Simulation summary

crystal; space group; case; experiment; functional; result
PbSi5Ge4C2; Cm, no. 8; +0.5% biaxial strain in the (001) plane; -; PET-OMat-S (machine-learned potential); "ΔE vs. the undeformed cell 0.491 meV per atom; mean in-plane stress σ_∥ (positive = tensile) 0.839 GPa"
rock-salt vanadium carbide; -; -; shear modulus 163 GPa (polycrystal, 298 K), Young's modulus 422 GPa; PBE; "mean density of states in a window of roughly ±0.2 eV centred on E_F 0.569 states/eV per atom; Fermi velocity averaged over the Fermi surface 4.649 10⁵ m/s; G_Hill 218.2 GPa; Young's modulus (Voigt–Reuss–Hill average) 529.1 GPa; elastic stiffness coefficient c11 648.6 GPa; elastic stiffness coefficient c12 135.9 GPa"
ordered Sn0.5Ge0.5Se0.5Te0.5; P4/mmm, no. 123; -; -; PBEsol; formation energy per atom -0.17 eV per atom
NbWSe4; -; sheet; -; PBEsol; electron work function 5.40 eV
PbSnO2; P2_1/m, no. 11; -; -; rev-vdW-DF2; "lattice parameter a 4.976 Å; lattice parameter b 3.969 Å; c-axis length 7.797 Å; density 7.721 g/cm^3; ⟨d_NN⟩ 2.229 Å; angle between the a and c axes of the conventional cell 91.16 degrees"
ordered Pb2ZnSe2Te0.5S0.5; Amm2, no. 38; -; -; PBEsol; "density 7.575 g/cm^3; ⟨d_NN⟩ 2.625 Å; lattice parameter a 6.041 Å; lattice parameter b 6.040 Å; c-axis length 17.24 Å; mean bond length between the Zn site and its 6 nearest neighbours 2.842 Å"
SnSrNb2O6; P4/mmm; -; -; MACE-MPA-0 (machine-learned potential); B_0 184 GPa
MnCo2; P-3m1, no. 164; at 7.5 GPa; -; PET-OMAD-S (machine-learned potential); average volume per atom 9.7 Å3/atom
ordered Ge0.9Si0.1; R3m, no. 160; +3% biaxial strain in the (10-10) plane; -; GFN1-xTB (tight binding); "ΔE vs. the undeformed cell 16.29 meV per atom; mean in-plane stress σ_∥ (positive = tensile) 3.410 GPa"
NaTmO2; I4_1/amd, no. 141; -1.5% biaxial strain in the (001) plane; -; PBE; average volume per atom 13.4 Å3/atom
HfZn2Ga; P4/mmm, no. 123; -; -; r2SCAN; "mean density of states in a window of roughly ±0.2 eV centred on E_F 0.260 states/eV per atom; Fermi velocity averaged over the Fermi surface 7.780 10⁵ m/s; G_Hill 76.01 GPa; Young's modulus (Voigt–Reuss–Hill average) 187.5 GPa; elastic stiffness coefficient c11 207.7 GPa; elastic stiffness coefficient c12 83.19 GPa"
Ge3SSe2; Immm, no. 71; -; -; rev-vdW-DF2; average volume per atom 22.2 Å3/atom
ordered Hf0.5Ti0.5N; P-6m2, no. 187; -; -; PET-MAD-S 1.6 (machine-learned potential); lowest optical-branch frequency at the BZ center (negative for an imaginary mode) 196.7 cm^-1
ordered Hf0.5Ti0.5CuGe; I4mm, no. 107; +3.6% biaxial strain in the (110) plane, other dimensions held; -; PBEsol; "⟨d_NN⟩ 2.604 Å; shortest Cu nearest-neighbour distance 2.566 Å; largest Cu–ligand distance in the first coordination shell 3.015 Å"
ordered RuGe0.25Si0.75; R3, no. 146; -; -; r2SCAN; formation energy per atom -0.55 eV per atom
La3Ir2; R-3, no. 148; -; -; LDA; mean density of states in a window of roughly ±0.4 eV centred on E_F 0.807 states/eV per atom